Simulation summary

Calculations on orthorhombic BaPdS2 (Cmcm) with r²SCAN+rVV10 yield a c-axis hole mass mh,c of 0.51 m_e and an a-axis hole effective mass of 4.5 m_e. Calculations on hexagonal Nb4InC2S (P-6m2) with r2SCAN meta-GGA yield a mean Bader charge on niobium atoms of 1.40 e, a mean Bader charge on indium atoms of -0.55 e, a mean Bader charge on carbon atoms of -1.90 e and a mean Bader charge on sulfur atoms of -1.26 e. Calculations on orthorhombic Rb2PO3F (Pnma) with r²SCAN shifted to the HSE06 gap yield a RI (long-wavelength limit) of 1.51, a high-frequency dielectric constant ε∞ of 2.28, an index of refraction at 589 nm of 1.52, a double refraction at long wavelengths of 0.021, a birefringence (λ = 589 nm) of 0.022 and an Abbe number of 82. Calculations on cubic PtAsSe (P213) with r2SCAN meta-GGA yield a n(Se 4p) per atom summed over filled states of 4.3 and an EF-referenced center of mass of the occupied Se 4p partial DOS of -4.74 eV. Calculations on orthorhombic MgNiGe2 (Cmcm) with r2SCAN meta-GGA yield an elastic tensor component C11 of 168 GPa, an elastic tensor component C12 of 63.2 GPa, an elastic tensor component C13 of 75.4 GPa, an elastic tensor component C22 of 153 GPa, an elastic tensor component C23 of 51.1 GPa and an elastic tensor component C33 of 146 GPa. With r²SCAN+rVV10 shifted to the HSE06 gap, we obtain for hexagonal Cs3Nb2Br9 (P63/mmc) a refractive index for 589 nm light polarised normal to the c axis of 1.99 and a refractive index for 589 nm light polarised parallel to the c-axis of 1.90. With HSE06 hybrid DFT, we obtain for monoclinic SrFe2(PO4)2·2H2O (C2/m) a theoretical direct band gap of 4.13 eV. With r2SCAN meta-GGA, we obtain for orthorhombic MgAu2 (Cmcm) an interband ε2 at 0.5 eV of 56, an interband ε2 at 0.75 eV of 58, an interband ε2 at 1 eV of 37, an interband ε2 at 1.25 eV of 27, an interband ε2 at 1.5 eV of 21 and an interband ε2 at 2 eV of 11. Calculations on rhombohedral Y3ScNi8 (R3m) with r2SCAN meta-GGA yield a mean Bader charge on yttrium atoms of 1.49 e, a mean Bader charge on scandium atoms of 1.47 e and a mean Bader charge on nickel atoms of -0.74 e. With r2SCAN meta-GGA, we obtain for Mn2ZrSe4 (P4122) a local magnetic moment on Zr of -0.03 μ_B. With r2SCAN meta-GGA, we obtain for tetragonal HfRu2Zn (P4/mmm) a ρλ along the worst axis of 9.30 ×10⁻¹⁶ Ω m². Calculations on orthorhombic Y2Zn3Sn (Pmm2) with r2SCAN meta-GGA yield a n(Y 4d) per atom summed over filled states of 2.5, an EF-referenced center of mass of the occupied Y 4d partial DOS of -1.99 eV, a n(Zn 3d) per atom summed over filled states of 9.9, an EF-referenced center of mass of the occupied Zn 3d partial DOS of -7.42 eV, a n(Sn 5s) per atom summed over filled states of 1.4 and an EF-referenced center of mass of the occupied Sn 5s partial DOS of -8.02 eV.